DFT results

LAK on r2SCAN geometries run on amorphous mixed oxide of indium, gallium and zinc in the atomic proportions 1:1:4, Zn atom (bonded to 4 O; 2.94 Å from the defect) at an O vacancy with one H 4.2 Å away (charge -1; as H on metal; the missing O was bonded to 4 Zn; the metals nearest to the vacant site are Zn at 1.5 Å, Zn at 1.7 Å, In at 2.1 Å, Zn at 2.7 Å and Zn at 3.3 Å) (remark: such values missed their lab check; a learned potential made the glass; it may ionize in a larger cell; metals trap two of the electrons, and in HSE06 such forms are almost never as stable as charge +1) finished: QCC C_Q for Zn-67 = -14.8 MHz
r2SCAN with semicore states run on amorphous Ga-Zn mixed oxide with a molar Ga-to-Zn ratio of 1:2, Zn atom (bonded to 4 O at 1.94 to 2.14 Å), defect-free quenched configuration #4 (remark: such values missed their lab check; a learned potential made the glass) finished: QCC C_Q for Zn-67 = -19.0 MHz
r²SCAN run on amorphous In-Ga-Zn oxide (In:Ga:Zn = 5:1:6), Zn atom (bonded to 3 O; 2.55 Å from the defect) at interstitial H (charge -1; as a hydroxyl; nearest metals Zn at 2.5 Å, Zn at 2.6 Å, Ga at 2.6 Å, Zn at 2.7 Å and Zn at 3.0 Å) (remark: such values missed their lab check; a learned potential made the glass; it may ionize in a larger cell; metals trap two of the electrons, and in HSE06 such forms are almost never as stable as charge +1; includes a lasting rearrangement of the glass) finished: QCC C_Q for Zn-67 = -13.7 MHz, quadrupolar asymmetry = 0.27
LAK on r2SCAN geometries run on amorphous In-Ga-Zn oxide (In:Ga:Zn = 1:3:6), Zn atom (bonded to 4 O at 1.90 to 2.06 Å), defect-free, quenched sample 7 (remark: such values missed their lab check; a learned potential made the glass) finished: QCC C_Q for Zn-67 = 25.3 MHz
HSE06 on r2SCAN geometries run on amorphous Ga-Zn mixed oxide with a molar Ga-to-Zn ratio of 1:1, Zn atom (bonded to 4 O; 3.78 Å from the defect) at interstitial H (charge +1; as a hydroxyl; nearest metals Ga at 2.4 Å, Zn at 2.5 Å, Ga at 2.6 Å, Zn at 3.1 Å and Zn at 3.1 Å) (remark: such values missed their lab check; a learned potential made the glass; includes a lasting rearrangement of the glass) finished: QCC C_Q for Zn-67 = 23.9 MHz
LAK on r2SCAN geometries run on amorphous mixed oxide of indium, gallium and zinc in the atomic proportions 1:3:2, Zn atom (bonded to 4 O and 1 H; to 4 O without the defect; 1.96 Å from the defect) at an O vacancy holding one H (charge -1; as H on metal; the missing O was bonded to 2 Ga and 2 Zn; nearest metals Ga at 1.8 Å, Zn at 2.2 Å, Ga at 2.4 Å, Zn at 3.3 Å and Ga at 3.6 Å) (remark: such values missed their lab check; a learned potential made the glass; metals trap two of the electrons, and in HSE06 such forms are almost never as stable as charge +1) finished: QCC C_Q for Zn-67 = 40.2 MHz
r²SCAN run on amorphous Ga-Zn mixed oxide with a molar Ga-to-Zn ratio of 1:5, Zn atom (bonded to 4 O; 3.82 Å from the defect) at interstitial H (charge -1; as H on metal; nearest metals Zn at 1.6 Å, Zn at 1.6 Å, Zn at 2.8 Å, Zn at 2.9 Å and Zn at 3.2 Å) (remark: such values missed their lab check; a learned potential made the glass; usually not the lowest form at this charge; includes a lasting rearrangement of the glass) finished: QCC C_Q for Zn-67 = 18.7 MHz, quadrupolar asymmetry = 0.74
HSE06 on r2SCAN geometries run on amorphous mixed oxide of indium, gallium and zinc in the atomic proportions 3:2:1, Zn atom (bonded to 4 O; to 5 O without the defect; 2.83 Å from the defect) at interstitial H (charge +1; as a hydroxyl; nearest metals Ga at 2.4 Å, Zn at 2.4 Å, Zn at 2.6 Å, In at 2.6 Å and In at 2.7 Å) (remark: such values missed their lab check; a learned potential made the glass) finished: QCC C_Q for Zn-67 = 21.3 MHz
LAK on r2SCAN geometries run on amorphous mixed oxide of indium, gallium and zinc in the atomic proportions 2:1:3, Zn atom (bonded to 4 O; 3.13 Å from the defect) at an O vacancy holding two H (charge 0; as two H on metals; the missing O was bonded to 3 In and 1 Zn; nearest metals In at 2.0 Å, In at 2.1 Å, Zn at 2.5 Å, In at 2.6 Å and Zn at 3.2 Å) (remark: such values missed their lab check; a learned potential made the glass) finished: QCC C_Q for Zn-67 = -13.9 MHz
HSE06 on r2SCAN geometries run on amorphous In-Zn oxide (In:Zn = 1:5), Zn atom (bonded to 4 O; 3.77 Å from the defect) at an O vacancy (charge +2; the missing O was bonded to 2 In and 2 Zn; nearest metals In at 2.4 Å, In at 2.5 Å, Zn at 2.6 Å, Zn at 2.6 Å and Zn at 3.4 Å) (remark: such values missed their lab check; a learned potential made the glass) finished: QCC C_Q for Zn-67 = 15.9 MHz
r2SCAN with semicore states run on amorphous In-Zn mixed oxide with a molar In-to-Zn ratio of 5:1, Zn atom (bonded to 4 O at 1.93 to 2.05 Å), defect-free quenched configuration #7 (remark: such values missed their lab check; a learned potential made the glass; the sign means little, as η is near 1) finished: QCC C_Q for Zn-67 = 24.4 MHz
r²SCAN run on amorphous mixed oxide of indium, gallium and zinc in the atomic proportions 1:4:1, Zn atom (bonded to 4 O; 2.63 Å from the defect) at interstitial H (charge +1; as a hydroxyl; nearest metals Zn at 2.5 Å, Ga at 2.5 Å, Ga at 2.6 Å, Zn at 2.6 Å and Ga at 2.7 Å) (remark: such values missed their lab check; a learned potential made the glass) finished: QCC C_Q for Zn-67 = -22.8 MHz, quadrupolar asymmetry = 0.40
HSE06 on r2SCAN geometries run on amorphous In-Zn mixed oxide with a molar In-to-Zn ratio of 1:1, Zn atom (bonded to 4 O; 3.23 Å from the defect) at an O vacancy with one H 2.2 Å away (charge -1; as H on metal; the missing O was bonded to 2 In and 1 Zn; the metals nearest to the vacant site are In at 1.6 Å, In at 1.8 Å, Zn at 2.3 Å, In at 3.2 Å and In at 3.3 Å) (remark: such values missed their lab check; a learned potential made the glass; the structure isn't a minimum in HSE06; it may ionize in a larger cell; metals trap two of the electrons, and in HSE06 such forms are almost never as stable as charge +1) finished: QCC C_Q for Zn-67 = 29.7 MHz
r2SCAN with semicore states run on amorphous mixed oxide of indium, gallium and zinc in the atomic proportions 10:1:1, Zn atom (bonded to 4 O at 1.89 to 1.96 Å), defect-free quenched configuration #6 (remark: such values missed their lab check; a learned potential made the glass; the sign means little, as η is near 1) finished: QCC C_Q for Zn-67 = 20.3 MHz
LAK on r2SCAN geometries run on amorphous mixed oxide of indium, gallium and zinc in the atomic proportions 2:3:1, Zn atom (neighbours O at 1.93, 1.95 and 2.18 Å; H at 1.60 Å; nearest metal Zn at 2.82 Å; 1.6 Å from the defect) at interstitial H (charge -1; as H on metal; nearest metals Zn at 1.6 Å, Zn at 1.8 Å, In at 2.6 Å, Ga at 3.1 Å and Ga at 3.4 Å) (remark: such values missed their lab check; a learned potential made the glass; usually not the lowest form at this charge; includes a lasting rearrangement of the glass) finished: QCC C_Q for Zn-67 = 29.8 MHz, quadrupolar asymmetry = 0.38
r²SCAN run on amorphous In-Zn mixed oxide with a molar In-to-Zn ratio of 1:2, Zn atom (bonded to 4 O; 2.98 Å from the defect) at an O vacancy with two H 4.3 Å away (charge 0; as two H on metals; the missing O was bonded to 4 In; the metals nearest to the vacant site are In at 2.2 Å, In at 2.7 Å, In at 2.7 Å, In at 2.9 Å and Zn at 3.0 Å) (remark: such values missed their lab check; a learned potential made the glass; includes a lasting rearrangement of the glass) finished: QCC C_Q for Zn-67 = 18.5 MHz, quadrupolar asymmetry = 0.19